| Compound | System | Functional | Remark | log10(k/s⁻¹) from the adsorbed state at 300 °C | log10(k/s⁻¹) from the adsorbed state at 400 °C | log10(k/s⁻¹) from the adsorbed state at 500 °C |
|---|---|---|---|---|---|---|
| H/Ge(111) | reaction GeH2(g) + H* → GeH3* (insertion in a surface bond) at a surface Ge atom, surface cell area 1.25 nm² | transition-state theory on ωB97M-V//r2SCAN+rVV10 | not checked against measurements; a barrierless path may exist | 11.8 | 12.0 | 12.1 |